Simulation summary

crystal, method, result
Si-terminated MoSi2(10-11) slab (hexagonal bulk structure) with CH3CH2CH2 adsorbed, rev-vdW-DF2, "d(C_ads–Si_surf), shortest 1.91 Å; maximum C-C bond length within the adsorbate 1.54 Å"
CH3C(CH3)NCHC on Si-terminated CoSi2(111), rev-vdW-DF2, "d(C_ads–Si_surf), shortest 1.83 Å; d(C_ads–Co_surf), shortest 1.91 Å; d(N_ads–Si_surf), shortest 1.94 Å; maximum C-C bond length within the adsorbate 1.50 Å; max. C-N bond length (adsorbate) 1.41 Å"
CH3NCH2 adsorbed on Si-terminated C49-TiSi2(021) (axes a < c < b), rev-vdW-DF2, "d(C_ads–Si_surf), shortest 2.01 Å; d(N_ads–Si_surf), shortest 1.83 Å; d(N_ads–Ti_surf), shortest 2.38 Å; max. C-H bond length (adsorbate) 1.11 Å; max. C-N bond length (adsorbate) 1.50 Å"
CO/NiSi(111) with mixed Ni/Si termination, rev-vdW-DF2, "d(C_ads–Si_surf), shortest 2.04 Å; C–O bond length in the adsorbate 1.18 Å"